compound & system & theory & length of the new Si-O bond in the product [Å] \\
\hline
α-cristobalite SiO$_{2}$(101) surface with 4.9 single silanol groups/nm² & reaction O-SiH3* + OH → O-SiH2(OH)* + H (ligand's substitution by a radical; following O-H* + SiH3(NiPr2) → O-SiH3* + HNiPr2; the grafted Si is bonded to one O of the surface), cell area 1.63 nm² & r²SCAN+rVV10 & 1.65 \\